Simulation summary

monoclinic SrZnGa$_{2}$S$_{5}$ (P2$_{1}$, no. 4) was studied in r2SCAN meta-GGA, where its calculated least direct gap equals 3.06 eV.
Within HSE06 hybrid DFT, LaYO3 (Ibca) is found to have a calculated least direct gap of 4.99 eV and a calculated band gap with spin-orbit coupling of 4.80 eV.
monoclinic BaSrGa$_{2}$Se$_{5}$ (C2/c, no. 15) was studied in r2SCAN meta-GGA, where its calculated least direct gap equals 1.88 eV.
Gd16O23 (P1) was studied in r2SCAN meta-GGA, where its calculated least direct gap equals 1.13 eV.
tetragonal Ti$_{2}$SiN$_{4}$ (P-42m, no. 111) was studied in r2SCAN meta-GGA, where its calculated least direct gap equals 2.00 eV.
Within HSE06+D3, monoclinic BiCo$_{2}$GaO$_{5}$ (P2$_{1}$/c, no. 14) is found to have a calculated least direct gap of 3.07 eV and a density of 6.80 g/cm³.
monoclinic HgAs$_{2}$S$_{4}$ (P2$_{1}$/c, no. 14) was studied in HSE06 hybrid DFT, where its calculated least direct gap equals 2.94 eV and its calculated band gap with spin-orbit coupling equals 2.84 eV.
monoclinic CaMnHf$_{2}$Se$_{6}$ (C2/m, no. 12) was studied in r2SCAN meta-GGA, where its calculated least direct gap equals 1.15 eV.
monoclinic KAgFe$_{2}$S$_{4}$ (Pc, no. 7) was studied in HSE06 hybrid DFT, where its calculated least direct gap equals 2.11 eV.
triclinic SnSF$_{2}$ (P-1, no. 2) was studied in r²SCAN+rVV10, where its calculated least direct gap equals 1.93 eV.
Within HSE06 hybrid DFT, LiCuMn3Se4 (P-42m) is found to have a calculated least direct gap of 2.50 eV.
Within HSE06 hybrid DFT, tetragonal Sr$_{3}$La$_{2}$Sb$_{4}$ (P4$_{1}$2$_{1}$2, no. 92) is found to have a calculated least direct gap of 1.12 eV and a density of 5.43 g/cm³.
Be7Mn2O11 (P21) was studied in HSE06 hybrid DFT, where its calculated least direct gap equals 2.39 eV, its density equals 3.73 g/cm³ and its energy above competing phases equals 111 meV/atom.
monoclinic silicon pyrophosphate (C2, no. 5) was studied in HSE06 hybrid DFT, where its calculated least direct gap equals 8.17 eV.
triclinic InCrBr$_{7}$ (P-1, no. 2) was studied in r²SCAN+U+rVV10, where its calculated least direct gap equals 1.99 eV.
Within r²SCAN+U+rVV10, monoclinic Bi$_{2}$NiHfO$_{6}$ (P2$_{1}$/m, no. 11) is found to have a calculated least direct gap of 2.99 eV.
orthorhombic Mg$_{4}$Te$_{3}$S (Pmm2, no. 25) was studied in HSE06 hybrid DFT, where its calculated least direct gap equals 2.73 eV.
Within HSE06 hybrid DFT, tetragonal Zn$_{2}$TeSe (P-4m2, no. 115) is found to have a calculated least direct gap of 1.98 eV. When ZnSe0.5Te0.5 (alloy, F-43m) is measured, the band gap is 2.12 eV.
Within HSE06 hybrid DFT, orthorhombic Ba$_{2}$Sn (Pnma, no. 62) is found to have a calculated least direct gap of 0.36 eV.
monoclinic CaMgRh$_{2}$O$_{5}$ (C2/m, no. 12) was studied in r2SCAN meta-GGA, where its calculated least direct gap equals 1.51 eV.
SmPtGeBr7 (P-1) was studied in r²SCAN+rVV10 (remark: 4f levels left out), where its calculated least direct gap equals 2.05 eV.
Within r²SCAN+U, orthorhombic YCoMnF$_{7}$ (Pna2$_{1}$, no. 33) is found to have a calculated least direct gap of 3.69 eV.
tetragonal perovskite barium titanate was studied in r²SCANh, where its calculated least direct gap equals 3.56 eV, its calculated band gap with spin-orbit coupling equals 3.08 eV, its density equals 6.00 g/cm³ and its energy above competing phases equals -38 meV/atom. As measured, it has a smallest direct gap of 3.13 eV (tetragonal, single crystal, 298 K, from k^2 extrapolation, optical absorption edge), a band gap of 3.23 eV and a density of 6.017 g/cm³.
Y2SnSe4 (Pnma) was studied in HSE06 hybrid DFT, where its calculated least direct gap equals 2.16 eV and its calculated band gap with spin-orbit coupling equals 1.97 eV.